Computed values

- TiTa3Mn2 in P4/mmm: DFT (r2SCAN) size of the Mn NMR quadrupolar coupling C$_Q$ 6.82 MHz, highest ν$_{NQR}$(Mn) 2.05 MHz
- Ag$_2$Au$_5$Al$_2$ in C2/m: DFT (r2SCAN) single-crystal elastic constant C46 -7.9 GPa
- HoUSe$_4$ in C2/m: hybrid DFT (HSE06) (remark: 4f levels left out) calculated band gap 1.7 eV
- VMn$_6$Ge in P4/mmm: DFT (r2SCAN) formation energy per atom -0.1 eV per atom
- Rh$_8$Sn in I4/mmm: DFT (r2SCAN) magnetization M 0.2 μB/atom
- AgNiCl2F3 in C2/c: r2SCAN+U E$_{hull}$ 153 meV/atom, crystallographic density D$_x$ 4.15 g cm⁻³
- La2MgNiBi in P4/mmm: r2SCAN+rVV10 V$_{zz}$(La) -10.7 ×10²¹ V/m², asymmetry parameter η of the La EFG tensor 0.78, size of the La NMR quadrupolar coupling C$_Q$ 53.1 MHz, highest ν$_{NQR}$(La) 10.6 MHz, V$_{zz}$(Mg) -5.42 ×10²¹ V/m², asymmetry parameter η of the Mg EFG tensor 0.00
- WAlGe in I4mm: DFT (r2SCAN) wavelength of the dip in R(λ) 590 nm, reflectance at the local minimum of the reflection spectrum 37 %
- CdH$_2$SBr$_2$ in Cmc2$_1$: r2SCAN+rVV10 V$_{zz}$(Cd) 4.22 ×10²¹ V/m², asymmetry parameter η of the Cd EFG tensor 0.51, V$_{zz}$(H) 1.90 ×10²¹ V/m², asymmetry parameter η of the H EFG tensor 0.08, size of the H NMR quadrupolar coupling C$_Q$ 0.131 MHz, highest ν$_{NQR}$(H) 0.101 MHz
- YScPd4Zn2 in R-3m: DFT (r2SCAN) intensity reflection coefficient at 450 nm 35 %, intensity reflection coefficient at 550 nm 48 %, intensity reflection coefficient at 633 nm 50 %, intensity reflection coefficient at 650 nm 54 %
- Fe$_3$Ga$_2$Si$_3$ in P-1: DFT (r2SCAN) formation energy per atom -0.2 eV per atom
- SrBOF$_3$ in P2$_1$/c: r2SCAN shifted to the HSE06 gap static index of refraction (electronic only) 1.51, ε$_{inf}$ 2.28, optical constant n at 589 nm 1.52, double refraction at long wavelengths 0.010, birefringence at 589 nm 0.010, Abbe coefficient 110
- Fr$_2$EuH$_4$ in I4/mmm, 151Eu Mössbauer resonance: r2SCAN+rVV10 isomeric shift of Eu referred to EuF$_3$ -10.3 mm/s, quadrupole coupling eQV_zz at the Eu site -1.87 mm/s, V$_{zz}$(Eu) -1.49 ×10²¹ V/m², asymmetry parameter η of the Eu EFG tensor 0.00
- CaAgGa$_6$ in P4/mmm: DFT (r2SCAN) ε$_2$^inter(0.5 eV) 68, ε$_2$^inter(0.75 eV) 41, ε$_2$^inter(1 eV) 34, ε$_2$^inter(1.25 eV) 29, ε$_2$^inter(1.5 eV) 24, ε$_2$^inter(2 eV) 22
- Sc$_4$RuPt$_2$ in R-3m: DFT (r2SCAN) color coordinate L* 75, colour parameter a* 3, b* value 6, C*$_{ab}$ 7
- NaV$_2$O$_5$ in Pmn2$_1$: r2SCAN+U density of states effective mass for electrons 20 m₀, 300 K effective density of conduction-band states N$_C$ 2.3e+21 cm^-3, separation between the lowest conduction band and the next one of the same spin 0.00 eV, effective mass of a hole (m*$_h$) 7.5 m₀, m$_{dh}$* 11 m₀, effective density of states at the valence band edge at 300 K 9e+20 cm^-3